Computed values

a Ga vacancy with added 3 H near the interface of Al2O3 on GaN(0001), 0.8 Å into the GaN from interface 1, the Ga face, (0001), of GaN against Al2O3 | DFT-r2SCAN (remark: one site in one model; a metastable level in HSE06; the defect moves or rebonds away from this site; includes a wider rearrangement of the stack; the same calculation in HSE06 missed its lab check) | transition level above valence band of GaN (+3/+2): 0.94 eV
Si on Ga's site with added H near the interface of Si3N4 on the polar faces of GaN, 0.8 Å from the Si3N4/Ga-face GaN(0001) interface (interface 1), on the GaN side | DFT-r2SCAN (remark: one site in one model; a metastable level in HSE06; the same calculation in HSE06 missed its lab check) | transition level above valence band of GaN (+1/0): 0.91 eV
interstitial O in the near-interface region of the HfO2/GaN(0001) system, 5.4 Å into the GaN from interface 2, the N face, (000-1), of GaN against HfO2, bonded to 4 Ga at charge +2, bonded to 2 Ga + 1 N at charge 0 | DFT-r2SCAN (remark: one site in one model; includes a wider rearrangement of the stack; the defect moves or rebonds away from this site; the same calculation in HSE06 missed its lab check) | transition level above valence band of GaN (+2/0): 0.91 eV
O vacancy with 2 N in place of 2 O beside it near the interface of SiO2 on the polar faces of GaN, depth 0.7 Å in a-SiO2 from interface 1 with the Ga face (0001) of GaN | TASK (remark: one site in one model; the defect moves or rebonds away from this site; includes a wider rearrangement of the stack; the same calculation in HSE06 missed its lab check) | transition level above valence band of GaN (+1/0): 0.59 eV | transition level above valence band of GaN (0/-1): 2.82 eV
Ga vacancy near the Al2SiO5/GaN(0001) interface, 1.5 Å into GaN from interface 2, N-face GaN (000-1) / Al2SiO5, 4-fold N coordination | HISS (remark: one site in one model; a metastable level in HSE06; the same calculation in HSE06 missed its lab check) | transition level above valence band of GaN (0/-1): 1.83 eV
Ga-vacancy defect near the interface of a pseudomorphically strained Al0.25Ga0.75N epilayer on GaN(0001), depth 1.6 Å in Al0.25Ga0.75N from interface 1, GaN Ga-face (0001) contacting Al0.25Ga0.75N, bonded to 4 N | TASK (remark: one site in one model; the same calculation in HSE06 missed its lab check) | transition level above valence band of GaN (0/-1): 0.87 eV | transition level above valence band of GaN (-1/-2): 1.24 eV | transition level above valence band of GaN (-2/-3): 1.73 eV
Ga-vacancy defect near the interface of a pseudomorphically strained Al0.5Ga0.5N epilayer on GaN(0001), d = 1.0 Å from interface 1 into GaN, (0001) Ga-face of GaN abutting Al0.5Ga0.5N, NN: 4 N | DFT-r2SCAN (remark: one site in one model; one charge is only metastable; the defect moves or rebonds away from this site; a broken-symmetry spin state; the same calculation in HSE06 missed its lab check) | transition level above valence band of GaN (+2/+1): -0.16 eV